DFT results

r²SCAN+rVV10 run on Ge(100)-(2×1), with one F on each dimer atom, etch step (*Ge)GeF3 + Br(g) → *Ge• + GeBrF3(g) (Br• breaking the last Ge-Ge back bond; once the site has reacted with 2 F2), 1.28 nm² cell (remark: not checked against measurements; other bonds change too; without the halogen atom's spin-orbit coupling) finished: energy of reaction between the separated reactants and the separated products = -0.98 eV, energy change from the separated reactants to the products as adsorbed, desorption not included = -1.73 eV
r²SCAN run on amorphous In-Ga-Zn oxide (In:Ga:Zn = 4:1:1), In atom (bonded to 5 O; 3.08 Å from the defect) at an O vacancy holding one H (charge -1; as H on metal; the missing O was bonded to 3 In; nearest metals In at 2.0 Å, In at 2.1 Å, In at 2.3 Å, In at 3.1 Å and In at 3.3 Å) (remark: not checked against measurements; a learned potential made the glass; metals trap two of the electrons, and in HSE06 such forms are almost never as stable as charge +1; includes a lasting rearrangement of the glass; without the cell's charged background, about 0.2 eV higher per unit of positive charge; with the core hole its sign may differ) finished: In 1s XPS binding energy shift (initial-state approximation) referenced to the mean of all In sites in the defect-free film = 0.33 eV, In 1s BE shift (initial state only, same atom, defective minus pristine) = 0.00 eV
PBE0-D3(BJ)/SMD//B3LYP-D4 with no outer waters and a literature proton hydration energy run on the aqueous equilibrium [Hg(C3H4N2)(H2O)5]²⁺ ⇌ [Hg(C3H4N2)(OH)(H2O)]⁺ + 3 H2O + H⁺, ligand, in any protonation state: imidazole (remark: the same calculation in ωB97M-V/SMD missed its lab check; the method's mean absolute error on like measurements is 4.1 log units) finished: pK_a at 25 °C = -5.5
HSE run on Be-Hf co-doped wurtzite GaN with 16.7% Be and 16.7% Hf on the cation sites, 0 GPa, Ga32Be8Hf8N48 quasirandom supercell, single configuration (remark: the same calculation in r2SCAN+rVV10 missed its lab check) finished: ordinary component of the high-frequency dielectric tensor, E ⊥ c = 5.39, ε_∞ parallel to c = 5.55
RPBE//rev-vdW-DF2 run on elementary step CNH2* → NH2* + C* on Ni2Al3(10-11) with Al termination finished: forward activation barrier from the adsorbed reactant = 0.63 eV
HSE06 on r²SCAN+rVV10 geometries run on freestanding HfO2 membrane with (001) faces and 4 cation layers, derived from the polar oIII polymorph (Pca2_1), P ∥ c, 1×2 cell, 1 O²⁻ moved (P− face → P+ face) per 52 Å² (remark: not checked against measurements) finished: parent-crystal ΔE vs. bulk monoclinic (P21/c) = 72.4 meV per cation
RPBE//rev-vdW-DF2 run on reaction ZrI4* + Al* → ZrI3* + AlI* on Al-terminated D023-ZrAl3(110) (remark: this method puts whole depositions too far uphill) finished: reaction energy with each species adsorbed separately = 0.23 eV
TASK on r²SCAN geometries run on Si3Ge (P-4m2) with Se on 6.25% of the Ge sites (7.5×10²⁰ cm⁻³), ordered alloy, periodic array of neutral dopants, at the undoped r2SCAN lattice, no spin-orbit coupling (remark: not checked against measurements; its carriers are neither clearly free nor bound) finished: ΔE_VBM (doped minus undoped, host cores aligned) = -0.109 eV, spectral weight retained by the valence band edge = 97 %, Se character of the VBM = 2.0 %
LAK on r²SCAN+rVV10 geometries run on γ-InSe:Zn (R3m) with 6.25% of In replaced by Zn (1.1 × 10^21 cm^-3), bulk, supercell with neutral dopants, site next to 3 Se and 1 In in the lower (−z) half-layer, fixed undoped r2SCAN+rVV10 lattice, Wyckoff site symmetry 3m, spin-orbit coupling omitted (remark: not checked against measurements; another form is close in energy, and other methods may prefer it) finished: valence band maximum minus Fermi energy for the pristine crystal with an equal number of holes in the rigid-band picture = 0.462 eV, rigid-band density of states at the Fermi level of the undoped host at the same hole concentration = 4.1e+21 per eV per cm³
HSE06+D3(BJ) run on interstitial H defect in the near-interface region of an amorphous HfO2/monolayer WS2 stack, site 0.4 Å deep in the WS2 monolayer from interface 1, bound to 1 O (charge +1) or to 1 Hf (charge -1) (remark: one site in one model; a metastable level; its depth differs with its charge; this method missed its lab check; includes rebonding) finished: Franck–Condon level for the 0 → -1 charge change, measured up from the VBM of monolayer WS2 = 1.99 eV, relaxation energy after the vertical transition from charge 0 to -1 = 1.36 eV, total mass-weighted displacement, 0/-1 = 9.4 amu^½ Å
LC-ωPBE-D3(BJ)/SMD//B3LYP-D4 run on the aqueous reaction SiF3(Si(GeH3)(SiH3)2) + H2O2 → SiF3(OSi(GeH3)(SiH3)2) + H2O, undissociated molecules at 1 mol/L in pure water, no explicit solvent (remark: checked against only a few measurements) finished: Gibbs free energy change for the reaction at 25 °C = -488.2 kJ/mol
r²SCAN+rVV10 run on wurtzite GaN with In on 8.33% of the cation sites, (0001) film at +2% biaxial strain, one quasi-random Ga44In4N48 cell, lowest unconstrained path found for polarization reversal in 48 formula units finished: volume per cation site (TS) = 24.25 Å^3, c/a ratio at the saddle point = 1.600, computed band gap (at the transition state) = 1.74 eV
r²SCAN+rVV10 run on initially unpassivated cubic TaN(100) with hydrogen adsorbed to an areal density of 10.4 atoms/nm², surface unit cell of 0.77 nm² (remark: a rebuilt layer, which a real surface needn't reach; from a provisional projection; the slab may be too thin; the starting surface has a lower form) finished: mean N–Ta back-bond ICOHP on the unmodified surface (bonds that stay intact, surface N later lifted and bonded to 2 added H) = -3.30 eV, ⟨ICOHP⟩ of intact N–Ta back bonds after modification (lifted surface N carrying 2 added H) = -4.17 eV
HISS run on wurtzite AlN in P63mc, Ca on Al's site next to a vacancy of Al, net spin 2 μB at charge +2 and 1 μB at charge +1 (remark: the same atoms are lower as another defect; such values missed their lab check) finished: vertical PL energy, conduction band electron captured by the defect at q = +2 = 4.49 eV, Franck-Condon photoionization energy for electron release from charge +1 = 6.28 eV, vertical photoluminescence energy for hole capture at charge +1 = 0.33 eV, vertical photoionization energy for hole emission from charge state +2 = 2.13 eV
DD-PBE0 on HSE06 geometries run on α-GaN, complex formed by a F interstitial and a Mn dopant on a Ga site (F(i)–Mn(Ga)), charge +2, spin 1/2, about Cs symmetry, nucleus: Ga with 4 N at 1.90 to 2.03 Å, 3.51 Å from the atom with the most spin (remark: may be spin-contaminated) finished: ⁶⁹Ga quadrupole coupling constant = 60.4 MHz, Voronoi spin population of the atom = 0.000 electrons
r²SCAN run on amorphous Ga-Zn-O with Ga:Zn = 2:1, Zn atom (bonded to 4 O; 2.62 Å from the defect) at interstitial H (charge +1; as a hydroxyl; nearest metals Ga at 2.4 Å, Zn at 2.5 Å, Zn at 2.6 Å, Ga at 2.8 Å and Ga at 3.1 Å) (remark: such values missed their lab check; a learned potential made the glass) finished: C_Q (e²qQ/h) of ⁶⁷Zn = 20.8 MHz, η_Q = 0.73